Simulation summary

| Crystal | Space group | Case | Method | Result |
|---|---|---|---|---|
| AlLiSiTeSe3 | P1 | - | the study of doping limits (r²SCAN+rVV10, against HSE06's band edges) | p-type dopability limit above the valence band edge 0.85 eV; depth of the n-type pinning level below the bottom of the conduction band 1.14 eV; min(n-type doping limit below CBM, p-type doping limit above VBM) 0.85 eV |
| Ga2MgTe4 | I-4 | - | r2SCAN | clamped-ion permittivity ε_∞ computed with the r2SCAN functional 7.74 |
| LiSr8Cu3As7O32S | Pm | - | r²SCAN+U | heat of formation -2.19 eV/atom |
| GaMg2SbO6 | R3 | - | r²SCAN+rVV10 | G-modulus 99 GPa; Young's modulus E 252 GPa |
| Li2Ta7C6N2 | C2/m | - | r2SCAN | heat of formation -0.72 eV/atom |
| PtLi | P-6m2 | - | r2SCAN | heat of formation -0.64 eV/atom |
| W2As3S4 | P312 | (11-23) surface | r²SCAN+rVV10 | specific surface energy 1.11 J/m² |
| Ga2TlLi3O6 | Pc | - | r²SCAN+rVV10 | heat of formation -1.92 eV/atom |